Q: What does r²SCAN give for IrAlSi (Amm2, orthorhombic)?
A: The nearest neighbours (Ir–Si) is 2.40 Å and the nearest neighbours (Ir–Al) is 2.50 Å.

Q: What does r2SCAN+rVV10 give for CuTcCl6 (C2/m, monoclinic)?
A: The energy of formation is -0.93 eV/atom.

Task: estimate the r²SCAN result for Zr2Sn (P63/mmc).
Answer: energy of formation -0.53 eV/atom

Task: estimate the r²SCAN result for VFeCo (I4mm, tetragonal).
Answer: mean Bader basin volume (V) 10.1 Å³, mean Bader basin volume (Fe) 12.7 Å³ and mean Bader basin volume (Co) 13.3 Å³

Q: What does r²SCAN give for La2ScPt3Sn4 (P-4m2)?
A: The states at the Fermi level is 0.39 per eV per atom.

Q: What does r²SCAN give for Rb2Mg3O4 (C2/c, monoclinic)?
A: The mean electron mass is 0.39 m_e.

Q: What does r²SCAN give for the 237Np Mössbauer spectrum of NpCu2Ge2 (I4/mmm)?
A: The isomer shift against NpAl2 (Np) is 21 mm/s.

Task: estimate the r²SCAN result for Sc4CoNi2Ir (R-3m, rhombohedral).
Answer: sizes of spin moments (with spin-orbit coupling, Co) 1.48 μB, sizes of spin moments (with spin-orbit coupling, Ni) 0.62 μB, sizes of spin moments (with spin-orbit coupling, Ir) 0.19 μB and net spin moment (with spin-orbit coupling) 1.99 μB per formula unit

Q: What does r²SCAN give for CaZnAsF (P4/nmm, tetragonal)?
A: The bulk over shear modulus is 1.92, the longitudinal sound speed is 4.84 km/s, the transverse sound speed is 2.68 km/s, the mean sound speed is 2.99 km/s, the Debye temperature is 344 K and the minimum lattice thermal conductivity is 0.85 W/(m K).

Task: estimate the r²SCAN result for YMgInGe2 (P3m1, trigonal).
Answer: mean Bader charge (Y) 1.72 e, mean Bader charge (Mg) 1.57 e, mean Bader charge (In) 0.20 e and mean Bader charge (Ge) -1.74 e

Q: What does r²SCAN give for CrAl5 (R-3c, rhombohedral)?
A: The resistivity times mean free path along worst axis is 25.5 ×10⁻¹⁶ Ω m².

Task: estimate the r²SCAN result for CaAlGe (P63/mmc).
Answer: energy of formation -0.55 eV/atom

Task: estimate the r2SCAN+rVV10 result for C16H8F3I3N2 (Pc, monoclinic).
Answer: electrons per atom (filled shells, I 5p) 4.8, band centre from the valence band top (filled shells, I 5p) -1.74 eV, electrons per atom (filled shells, F 2p) 5.1 and band centre from the valence band top (filled shells, F 2p) -6.47 eV

Q: What does HSE06 give for Cs3TlFe2Cl8 (C2, monoclinic)?
A: The calculated band gap is 3.80 eV.

Task: estimate the r2SCAN+rVV10 result for La2Pd2Bi (P4/mbm, tetragonal).
Answer: permittivity at 633 nm (ε1) 1.7 and permittivity at 633 nm (ε2) 16

Task: estimate the r²SCAN result for ZrPtIn (P-62c).
Answer: absorption of a small sphere in water (400 to 700 nm) 12 μm²/μm³ and absorption of a small sphere in water (700 to 1350 nm) 3.2 μm²/μm³